DFT-PBEsol gives YBi$_{2}$Cu$_{3}$O$_{6}$ [C2/m, #12] a V/N of 16.3 Å³/atom. DFT-r2SCAN predicts that Cs$_{2}$PbCl$_{2}$At$_{2}$ [I4/mmm, #139] has an orientationally averaged effective hole mass (harmonic average) of 0.843 m0. DFT-HSE06 gives the (100) surface of Ir2Pt [I4/mmm] (6.8 Å film) a workfunction of 5.00 eV. BEEF-vdW predicts that Sn substituting for Sb in Fr3K2AgSb2 [R-3m] (1 in 8) (remark: doubtful: it includes the strain energy of another functional's geometry) has an energy of substitution of 1.35 eV. rVV10 gives a neutral vanadium antisite on the Te site in VPt$_{2}$Se$_{4}$Te$_{2}$ [C2/m, #12] (27-atom cell, μ$_{i}$ = μ$_{i}$(pure element)) an energy of formation of 1.25 eV. rVV10 gives In$_{4}$Ga$_{4}$S$_{3}$Se$_{5}$ [P3m1, #156] an a-axis lattice constant of 3.908 Å and a c-axis length of 32.40 Å. HISS gives a Ti$_{3}$Al(10-11) slab [P6$_{3}$/mmc, #194] (13.5 Å thin film) a γ$_{surf}$ of 2.40 J m⁻². DFT-r2SCAN predicts that the point defect Sc$_{Yb}$ in YbHg$_{2}$ [P6/mmm, #191] (1 in every 12 substituted) has an energy of substitution of 0.65 eV. DFT-r2SCAN gives the point defect Cr$_{Fe}$ in PdFeCl$_{4}$ [I-4, #82] (1 in every 4 substituted) a maximum local spin moment of 3.712 Bohr magnetons. DFT-r2SCAN predicts that a Ga$_{2}$AlAs$_{3}$(010) slab [Cc, #9] (6.9 Å thin film) has an electron affinity (EA) of 3.68 eV. DFT-HSE06 gives the point defect V$_{O}$ (q = 0) (site 6 of 8) in Sn$_{12}$GeSiO$_{16}$ [P3m1, #156] (30-atom cell, μ$_{i}$ = μ$_{i}$(pure element)) (remark: doubtful: it includes the strain energy of another functional's geometry) an energy of formation of 3.64 eV. DFT (LDA) predicts that an atomically thin sheet of AuPS$_{2}$ [Pm, #6] (3 layers thick) has an energy of cleavage of 0.27 J m⁻². DFT-HSE06 predicts that Hf$_{2}$NiAl$_{3}$ [P6$_{3}$/mmc, #194] has a mean density of states in a window of roughly ±0.4 eV centred on E$_{F}$ of 0.604 states/eV per atom. OFR2 predicts that the point defect V$_{Pd}$ (q = 0) (site 2 of 3) in La$_{2}$Pd$_{4}$As$_{3}$P [P-4m2, #115] (40-atom cell, μ$_{i}$ = μ$_{i}$(pure element)) (remark: doubtful: it includes the strain energy of another functional's geometry) has an energy of formation of 1.14 eV. DFT-r2SCAN predicts that the (10-10) surface of Mg2Ag3In [P-3m1] (4.1 Å film) has a γ$_{surf}$ of 0.95 J m⁻². DFT-HSE06 gives the point defect Hg$_{Ga}$ in InGa$_{2}$AlSb$_{4}$ [P-42m, #111] (1 in every 8 substituted) a theoretical largest gap near E$_{F}$ of 0.637 eV and a theoretical energy of the lowest unoccupied state relative to the highest occupied state of 0.000 eV. DFT-HSE06 gives the point defect Te$_{As}$ (site 3 of 3) in Al$_{6}$P$_{2}$As$_{3}$Sb [P3m1, #156] (1 in every 12 substituted) (remark: doubtful) a theoretical largest gap near E$_{F}$ of 0.829 eV. vdW-DF-cx gives Sc$_{3}$CuZn$_{3}$Si$_{2}$ [P-62m, #189] a theoretical band-gap energy of 0.00 eV. mTASK gives Ca$_{3}$MgS$_{3}$O [Amm2, #38] an effective mass of electrons of 0.53 m0. DFT-HSE06 predicts that Rb$_{2}$Cu$_{2}$Mn$_{2}$TeS$_{3}$ [C2, #5] (remark: not the ground state) has a mean interatomic distance between tellurium and its 4 nearest neighbouring atoms of 2.710 Å and a mean interatomic distance between sulfur and its 4 nearest neighbouring atoms of 2.452 Å. DFT-PBEsol gives the point defect Cr$_{Cd}$ in CdIn$_{2}$O$_{4}$ [I4$_{1}$/amd, #141] (1 in every 4 substituted) (remark: doubtful: the moment doesn't fit the electron count, so bands are partly filled on this k-mesh) a total spin magnetic moment of the cell of 3.482 Bohr magnetons and a maximum local spin moment of 2.738 Bohr magnetons. DFT-r2SCAN gives Ir$_{4}$Cu$_{3}$Pd [C222, #21] a polycrystalline transverse sound velocity of 2.478 km/s and a Debye temperature from elastic constants of 348.8 K. DFT (LDA) predicts that the (11-20) surface of Zr4SnC2Sb [P-6m2] (8.4 Å film) (remark: doubtful: it includes the strain energy of another functional's geometry) has a γ$_{surf}$ of 2.06 J m⁻². DFT-r2SCAN gives a BaTeI(010) slab [Immm, #71] (6.5 Å thin film) an electron affinity (EA) of 3.02 eV. DFT-r2SCAN predicts that V3NiIr2 [C2/m] has a formation energy per atom of -0.47 eV atom⁻¹. vdW-DF2 gives a Cd$_{3}$HgS$_{3}$Se(010) slab [Cm, #8] (10.4 Å thin film) an electron affinity (EA) of 4.98 eV. BEEF-vdW predicts that the point defect He$_{i}$ (q = 0) in Y$_{3}$NiZn$_{2}$Al$_{3}$ [P-62m, #189] (simulation box of 27 atoms) has a mean density of states in a window of roughly ±0.4 eV centred on E$_{F}$ of 0.605 states/eV per atom. DFT-HSE06 gives the point defect Sb$_{i}$ (q = 0) in ordered AlP$_{0.6}$Sb$_{0.4}$ [Imm2, #44] (simulation box of 50 atoms) a theoretical largest gap near E$_{F}$ of 0.828 eV and a theoretical energy of the lowest unoccupied state relative to the highest occupied state of 0.000 eV. r2SCAN+rVV10 gives Cr$_{2}$AlInSe$_{6}$ [Cm, #8] an orientationally averaged effective hole mass (harmonic average) of 0.581 m0, a maximum local spin moment of 3.174 Bohr magnetons and a CrAlSe$_{3}$–CrInSe$_{3}$ mixing energy (Cmc21 endmembers as reference) of 10.12 meV per atom. DFT-PBEsol predicts that SrCu$_{2}$O$_{3}$ [Pmmn, #59] has an a-axis lattice constant of 3.922 Å, a cell parameter along the b axis of 11.44 Å, a c-axis length of 3.500 Å, a theoretical density of 5.559 g/cm3, a mean distance to the closest neighbouring atom of 2.007 Å and a mean interatomic distance between strontium and its 8 nearest neighbouring atoms of 2.623 Å. DFT-PBEsol gives a HfAuIn(110) slab [I4/mmm, #139] (4.8 Å thin film) a γ$_{surf}$ of 1.26 J m⁻². MVS gives an atomically thin sheet of ZnS$_{2}$C$_{2}$O$_{6}$F$_{6}$ [R-3, #148] (1L) an electron affinity (EA) of 1.19 eV.